According to AM05, a neutral vacancy on the nitrogen sublattice (site 1 of 6) in In$_{2}$GaN$_{3}$ (space group #156) (36-atom cell, μ$_{i}$ = μ$_{i}$(pure element)) (remark: doubtful: it includes the strain energy of another functional's geometry) has a defect formation enthalpy ΔH$_{f}$ of 1.33 eV. At the DFT-LDA level, a neutral vacancy on the tellurium sublattice (site 4 of 6) in BiSb$_{3}$Te$_{6}$ (space group #8) (30-atom cell, μ$_{i}$ = μ$_{i}$(pure element)) shows a defect formation enthalpy ΔH$_{f}$ of 1.21 eV. According to DFT (PBEsol), a neutral vacancy on the oxygen sublattice (site 2 of 3) in ZnSiO$_{3}$ (space group #2) (30-atom cell, μ$_{i}$ = μ$_{i}$(pure element)) has a defect formation enthalpy ΔH$_{f}$ of 5.15 eV. At the DFT (PBE) level, a neutral vacancy on the titanium sublattice in Ti$_{3}$Se$_{4}$ (space group #176) (Ti-rich limit, 28-atom supercell) shows a defect formation enthalpy ΔH$_{f}$ of 2.40 eV. According to DFT (PBEsol), a neutral vacancy on the silicon sublattice (site 4 of 5) in Si$_{5}$C (space group #12) (C-rich limit, 24-atom supercell) (remark: doubtful: it includes the strain energy of another functional's geometry) has a defect formation enthalpy ΔH$_{f}$ of 2.37 eV. At the r2SCAN meta-GGA level, a neutral vacancy on the tin sublattice in alpha-SnO (space group #129) (-0.75% biaxial (001) strain, 32-atom supercell, O-rich conditions) (remark: doubtful: it includes the strain energy of another functional's geometry) shows a defect formation enthalpy ΔH$_{f}$ of -1.03 eV. According to MACE-MPA-0 (machine-learned potential), a neutral silicon antisite on the germanium site in GeSiO$_{4}$ (space group #113) (24-atom cell, μ$_{i}$ = μ$_{i}$(pure element)) has a defect formation enthalpy ΔH$_{f}$ of -2.83 eV. At the DFT (PBEsol) level, a neutral indium self-interstitial in In$_{3}$Al$_{5}$P$_{8}$ (space group #8) (32-atom cell, μ$_{i}$ = μ$_{i}$(pure element)) shows a defect formation enthalpy ΔH$_{f}$ of 4.22 eV.